DFT results

N12 predicts that Hg$_{2}$CdTe$_{3}$ (Cc) (remark: doubtful: it includes the strain energy of another functional's geometry) has a ΔE$_{f}$ of -0.23 eV/atom. LDA predicts that Ni$_{3}$Ti$_{5}$ (P4/mmm) (remark: doubtful: it includes the strain energy of another functional's geometry) has a ΔE$_{f}$ of -0.30 eV/atom. r²SCAN gives ordered Ba$_{3.5}$Sr$_{0.5}$PbTe$_{5}$ (Amm2) a ΔE$_{f}$ of -1.77 eV/atom. HSE predicts that Zn3Ta2O8 (C2/c) has a ΔE$_{f}$ of -2.32 eV/atom. PET-OMAD-S (machine-learned potential) predicts that GaAg$_{2}$PdY$_{4}$ (R-3m) has a ΔE$_{f}$ of -0.56 eV/atom. r2SCAN-L predicts that Sc3Au2AlZn3 (Cm) (remark: doubtful: it includes the strain energy of another functional's geometry) has a ΔE$_{f}$ of -0.55 eV/atom. GGA-PBEsol predicts that AlRe$_{8}$Zr$_{3}$ (P3m1) has a ΔE$_{f}$ of -0.26 eV/atom. r²SCAN predicts that ordered Hf$_{0.5}$Ti$_{1.5}$Ru (Amm2) has a ΔE$_{f}$ of -0.54 eV/atom.